formula	case	theory	remark	reaction energy without zero-point or thermal corrections [eV]	Gibbs free energy change at 200 °C for gaseous reactants and products each at 1 bar [eV]	Gibbs free energy change at 300 °C for gaseous reactants and products each at 1 bar [eV]	Gibbs free energy change at 400 °C for gaseous reactants and products each at 1 bar [eV]
the reaction MoCl5(g) + 5/2 chd(g) → Mo(s) + 5/2 C6H6(g) + 5 HCl(g)	chd: 1,3-cyclohexadiene	r2SCAN+rVV10//rev-vdW-DF2	this method missed its lab check, putting depositions too far uphill	0.45	-2.39	-2.89	-3.38